When Ba₂CuAsO (No. 11) is calculated with r²SCAN+rVV10, the electron density-of-states effective mass is 1.9 m₀, the NC (300 K) is 6.7e+19 per cm³, the energy of the next conduction band above the lowest one is 0.00 eV, the hole effective mass mh* is 0.48 m₀, the hole DOS effective mass is 1.3 m₀ and the valence-band effective DOS at 300 K is 3.6e+19 per cm³.
When rubidium manganese iodide (Rb₂MnI₅) (No. 107) is calculated with r²SCAN+U+rVV10 shifted to the HSE06 gap, the RI at 589 nm (polarization ⊥ c) is 1.21 and the refractive index along the c axis at 589 nm is 1.73.
We ran hybrid DFT (HSE06) on C₁₇H₉Cl₂NO₃Zn (No. 2) and found that its calculated band gap Eg is 2.2 eV.
When RbPbBiBr6 (P-31c) is calculated with r²SCAN+rVV10, the basal-plane hole effective mass is 17 m₀ and the mh* along c is 5.2 m₀.
We ran DFT (r2SCAN) on scandium tin sulfide (Sc₅Sn₃S) (No. 193) and found that its optical reflectivity R at 450 nm is 45 %, its optical reflectivity R at 550 nm is 51 %, its optical reflectivity R at 633 nm is 50 % and its optical reflectivity R at 650 nm is 51 %.
When the 193Ir Mössbauer parameters of barium iridium silicide (BaIr₅Si₃) (No. 63) is calculated with DFT (r2SCAN), the ⟨δ⟩ relative to Ir metal is -0.11 mm/s.
When HfTaFe₂ intermetallic (No. 123) is calculated with DFT (r2SCAN), the magnetic moment is 0.0 μB per atom.
When K₃Mg₂AsO₆ (No. 12) is calculated with DFT (r2SCAN), the effective mass mn* for electrons 5° away from the a axis is 0.43 m₀, the effective mass of electrons along the crystallographic b axis is 0.46 m₀ and the electron effective mass at 5° from the normal to the ab plane is 0.55 m₀.